DFT results

tetragonal LaPt3P (P4mm) by DFT (r2SCAN) => B0 167 GPa
cubic NbFe4Co (F-43m) by DFT (r2SCAN) => imaginary part of the dielectric constant due to interband transitions at 0.5 eV 68, imaginary part of the dielectric constant due to interband transitions at 0.75 eV 51, imaginary part of the dielectric constant due to interband transitions at 1 eV 47, imaginary part of the dielectric constant due to interband transitions at 1.25 eV 43, imaginary part of the dielectric constant due to interband transitions at 1.5 eV 37, imaginary part of the dielectric constant due to interband transitions at 2 eV 30
orthorhombic Ta2Nb10InSn3 (Pmmm) by DFT (r2SCAN) => density of electronic states at εF 1.30 per eV per atom
orthorhombic Sr2ThS4 (Pbam) by r²SCAN+rVV10 shifted to the HSE06 gap => refractive index n along [100] at λ = 589 nm 2.32, nb(589 nm) 2.32, real part of the refractive index for E ∥ c at 589 nm 2.36
CrAu14Sb (Amm2) by DFT (r2SCAN) => orbital-resolved DOS at EF for Cr 3d (eV⁻¹ per Cr atom) 0.44, orbital-resolved DOS at EF for Au 5d (eV⁻¹ per Au atom) 0.083, orbital-resolved DOS at EF for Sb 5s (eV⁻¹ per Sb atom) 0.062, orbital-resolved DOS at EF for Sb 5p (eV⁻¹ per Sb atom) 0.39
CaCoN (P42/mmc) by DFT (r2SCAN) => Pugh's ratio B/G 1.84, longitudinal wave speed cL 6.70 km/s, transverse acoustic velocity 3.76 km/s, average sound velocity 4.18 km/s, Debye characteristic temperature 506 K, minimum lattice contribution to the thermal conductivity 1.3 W m⁻¹ K⁻¹
monoclinic CsRbSiTe2S (C2/m) by r²SCAN+rVV10 => absolute value of eQV_zz/h at the rubidium nucleus 10.1 MHz, position of the highest-frequency peak in the rubidium NQR spectrum 5.09 MHz, Si-site Vzz -2.25 ×10²¹ V/m², electric field gradient asymmetry η at the silicon nucleus 0.95, S-site Vzz -13.1 ×10²¹ V/m², electric field gradient asymmetry η at the sulfur nucleus 0.52
monoclinic KBiCl4 (C2/c) by r²SCAN+rVV10 => K-site Vzz 0.95 ×10²¹ V/m², electric field gradient asymmetry η at the potassium nucleus 0.91, absolute value of eQV_zz/h at the potassium nucleus 1.38 MHz, position of the highest-frequency peak in the potassium NQR spectrum 0.779 MHz, Bi-site Vzz 7.49 ×10²¹ V/m², electric field gradient asymmetry η at the bismuth nucleus 0.53
tetragonal La2Rh4As3P (P-4m2) by DFT (r2SCAN) => lanthanum 5d occupation number per atom 2.2, DOS-weighted average of E − EF over occupied La 5d states -2.85 eV, lanthanum 4f occupation number per atom 0.2, DOS-weighted average of E − EF over occupied La 4f states -2.04 eV, rhodium 4d occupation number per atom 8.3, DOS-weighted average of E − EF over occupied Rh 4d states -2.99 eV
Ca5Ge2As6 (Pbam) by DFT (r2SCAN) => average QTAIM charge of Ca 1.43 e, average QTAIM charge of Ge 0.33 e, average QTAIM charge of As -1.30 e
rhombohedral SrPd4Ga2Al (R-3m) by DFT (r2SCAN) => product of resistivity and electron mean free path along the least favourable axis 27.1 ×10⁻¹⁶ Ω m²
orthorhombic Y2In3Ge (Pmm2) by DFT (r2SCAN) => product of resistivity and electron mean free path along the least favourable axis 21.7 ×10⁻¹⁶ Ω m²
tetragonal Sr2IrPt3Si4 (P-4m2) by DFT (r2SCAN) => CIELAB lightness L* 80, a* value 1, CIELAB b* 9, CIELAB chroma 9
monoclinic NaYAt4 (P2/m) by r²SCAN+rVV10 shifted to the HSE06 gap => principal refractive index at 589 nm (axis inclined 42° to c) 2.25, nb(589 nm) 2.30, refractive index at 589 nm in a direction 42° from the a axis 2.33
Sr3In2P4 (Pnnm) by r²SCAN+rVV10 => E(VB) − E(VB−1) 0.01 eV
orthorhombic GaSeCl (Pnnm) by r²SCAN+rVV10 shifted to the HSE06 gap => optical absorption edge at 1 μm⁻¹ (direct transitions only) 3.75 eV, calculated E_onset − Eg 0.03 eV, optical absorption edge at 10 μm⁻¹ (direct transitions only) 4.26 eV, linear absorption coefficient (direct transitions, 589 nm) 0.00 per μm, theoretical maximum power conversion efficiency of a 0.5 μm thick solar cell from direct absorption 0.4 %